When the band of the rock of CH3 bonded to C (mixed with the twist of CH2 bonded to C and Zn; the 3rd highest in wavenumber of 4 such; 3 modes per cell) at the reacting site after the step ZnEt2 → ZnEt* + Et* on p(2×2)-O on Ru(0001) at a quarter monolayer in hcp hollows (1.0 nm² supercell) is calculated with rev-vdW-DF2 (remark: not checked against measurements; the product may have lower forms), the infrared intensity (per cell, field normal to the surface) is 1.4 km/mol.
When the (10-10) surface of Os (space group P63/mmc) (16.6 Å slab, relaxed in the 1×1 cell, cut between atomic planes 1.58 Å apart, for the Os atom 0.66 Å below the outermost atom) is calculated with DFT-r2SCAN (remark: r2SCAN probably overstates the clean faces' magnetism), the outward displacement from the bulk site is 0.01 Å, the lateral displacement from the bulk site is 0.00 Å, the Bader charge is -0.03 e, the shortest Os-Os distance is 2.639 Å and the atomic magnetic moment is 0.07 μB.
We ran LAK on r2SCAN geometries on β-Ga2O3 (C2/m) with Pb on 8.33% of the Ga sites (3.2×10²¹ cm⁻³) (periodic array of neutral dopants, site beside 6 O, at the undoped r2SCAN lattice, site symmetry m, no spin-orbit coupling) (remark: not checked against measurements; its carriers are neither clearly free nor bound) and found that its shift of the valence band edge on doping (aligned at the host's cores) is -0.037 eV, its spectral weight kept by the valence band edge is 81 %, its share of the valence band edge on Pb is 0.5 % and its spin splitting of the valence band edge (minority minus majority) is 0.067 eV.
When hydroxylated α-Al2O3(1-102), with 4.1 terminal OH and 4.1 bridging OH per nm², after adsorbing 1.6 HF per nm² (surface unit cell of 1.22 nm²) is calculated with r2SCAN+rVV10 (remark: the starting surface has a lower form), the number of broken back bonds in the cell is 0.
When a ferroelectric Pca2_1 Hf0.5Zr0.5O2(001) film sandwiched between Ti-terminated TiN(111) electrodes under short-circuit conditions (8 cation planes thick, ordered alloy, rock-salt TiN strained to fit the film, abrupt single-domain model, polarization counted from cubic fluorite, with Hf in place of all the outermost cations at its top interface, at the top electrode) is calculated with TASK on r2SCAN+rVV10 geometries (remark: the same calculation in r2SCAN+rVV10 missed its lab check; includes any change in the interface's bonding), the change in the electron barrier on polarization switching (pointing away from the electrode minus toward it) is -0.16 eV.
When N on O's site with added H near the interface of amorphous SiO2 on amorphous InGaZnO4 (1.1 Å into the amorphous InGaZnO4 from interface 2) is calculated with HISS (remark: one site in one model; includes a wider rearrangement of the stack; an unsure charge correction; the passivant doesn't stay bonded at the defect; its depth differs with its charge; not checked against measurements), the binding energy (positive if bound) relative to a free H atom (charge +5 before and after) is 3.21 eV.
When an In atom (bonded to 5 O; 3.05 Å from the defect) at interstitial H (charge -1; as H on metal; nearest metals In at 1.9 Å, In at 2.0 Å, Zn at 2.9 Å, In at 3.1 Å and In at 3.1 Å) in a-In-Zn-O (cation ratio In:Zn = 2:1) is calculated with DFT-r2SCAN (remark: such values missed their lab check, which had only other elements; a learned potential made the glass; usually not the lowest form at this charge), the quadrupole coupling C_Q of ¹¹⁵In is 200 MHz and the field-gradient asymmetry η is 0.19.
When an O atom (bonded to 1 In and 3 Zn; 2.69 Å from the defect) at an O vacancy holding two H (charge 0; as two H on metals; the missing O was bonded to 2 In and 2 Zn; nearest metals Zn at 2.1 Å, Zn at 2.1 Å, In at 2.2 Å, In at 2.8 Å and Zn at 3.2 Å) in a-In-Zn-O (cation ratio In:Zn = 1:5) is calculated with DFT-r2SCAN (remark: not checked against measurements; a learned potential made the glass; with the core hole its sign may differ), the initial-state O 1s binding-energy shift (relative to its element's mean in the defect-free film) is -0.14 eV and the initial-state O 1s binding-energy shift (relative to the same atom without the defect) is -0.40 eV.
When the band of the symmetric W-F stretch of F bonded to W (one mode per cell) at the reacting site after the step O-WF5* + H2O → O-WF4(OH)* + HF (earlier: WF6 binds at O-H and loses F as HF) on a-InGaZnO4 with 6.9 surface OH sites per nm² (1.2 nm² supercell) is calculated with r2SCAN+rVV10 (remark: not checked against measurements; one small patch, and a learned potential made the glass; the product may have lower forms), the infrared intensity (per cell, field normal to the surface) is 45 km/mol.
When the reaction Cu(P(CH3)3)(acac)* → Cu(CH3C(O)CHC(CH2)O)(P(CH3)3)* + H* on Al-terminated θ-CuAl2(001) precovered with 2.7 CH3CH(CH2)CH3 per nm² (1.83 nm² cell, acac: acetylacetonate) is calculated with RPBE//rev-vdW-DF2 (remark: the surface itself rearranges; a bond is so stretched that an adsorbate may be little more than its pieces; the layer rearranges into a higher form than its reference, and a lower one may exist; an adsorbed state may be short-lived; it may split as it lands; the search may have missed a lower arrangement of the layer), the activation barrier from the adsorbed reactant is 1.82 eV.
When the aqueous cleavage of the Sn-O bond of Sn(OH)3-OSn(OH)3 (a cluster model of SnO2) by NH2OH (by its O) (3 further explicit waters, etchant at 1 mol/L, a path on which the metal first binds the new group) is calculated with LC-ωPBE-D3(BJ)/SMD//B3LYP-D4 (remark: this method missed its lab check; the metal has fewer neighbors than in many solids, so may react far more easily than its film; the metal may hold too few waters; ωB97M-V's barriers on metals are below measured ones; forms with a further bridge, which can be much lower, were left out), the Gibbs energy barrier at 25 °C (largest rise from the reactants or any minimum reached first) is 38.5 kJ/mol and the log10 of the Eyring rate per bond in s⁻¹ (25 °C, 1 mol/L of etchant) is 6.1.
When the band of the O-H stretch of weakly hydrogen-bonded OH bonded to two Hf (one mode per cell) at the reacting site after the step O-H* + O-HfCl3* → (O)2HfCl2* + HCl (earlier: HfCl4 binds at O-H and loses Cl as HCl) on a-HfO2 with 6.7 surface OH sites per nm² (1.2 nm² supercell) is calculated with DFT-PBEsol (remark: not checked against measurements; one small patch, and a learned potential made the glass; the product may have lower forms), the infrared intensity (per cell, field normal to the surface) is 98 km/mol.
When Ni_4 supported on CH3-passivated Si(111), every top-layer Si atom capped by a single CH3 (lowest in energy among the heaped or upright isomers) is calculated with r2SCAN+rVV10 (remark: an atom lies within the surface; the lowest form lies wholly beneath the top layer), the shortest distance to a surface Si atom is 2.25 Å and the adhesion energy against the free cluster frozen in this shape (positive if bound) is 12.65 eV.
We ran DFT-r2SCAN on an O atom (bonded to 4 In; to 3 In without the defect; 3.93 Å from the defect) at an O vacancy (charge +2; the missing O was bonded to 3 In; nearest metals In at 2.3 Å, In at 2.4 Å, In at 2.8 Å, In at 3.6 Å and In at 3.6 Å) in amorphous InGaZnO_x (In/Ga/Zn molar ratio 4/1/1) (remark: such values missed their lab check; a learned potential made the glass; includes a lasting rearrangement of the glass) and found that its quadrupole coupling C_Q of ¹⁷O is -1.33 MHz and its field-gradient asymmetry η is 0.70.
We ran r2SCAN with half a core hole on an O atom (of a hydroxyl; neighbours Zn at 2.06 Å (which has 4 O), In at 2.23 Å (6 O), In at 2.28 Å (5 O); H at 0.982 Å; 0.98 Å from the defect) at interstitial H (charge +1; as a hydroxyl; nearest metals In at 2.4 Å, Zn at 2.5 Å, In at 2.6 Å, Zn at 2.9 Å and In at 3.2 Å) in a-In-Zn-O (cation ratio In:Zn = 5:1) (remark: such values missed their lab check; a learned potential made the glass) and found that its shift of the onset of the O K-edge absorption (relative to the same atom without the defect) is 2.01 eV and its shift of the centroid of the O K-edge absorption (relative to the same atom without the defect) is 1.39 eV.
When the reaction AsH3(g) → AsH2* + H* (dissociative adsorption; AsH2 goes to the In atom and H to the P atom) at two bonded surface atoms (bare In and bare P) on (111)A-oriented InP with a clean 2×2 surface (surface cell area 1.80 nm²) is calculated with r2SCAN+rVV10, the As-In distance at the transition state (a bond that the reaction forms) is 2.76 Å, the H-P distance at the transition state (a bond that the reaction forms) is 1.72 Å, the As-H distance at the transition state (a bond that the reaction breaks) is 1.81 Å and the lower bound on the transition state's imaginary frequency is 801 cm-1.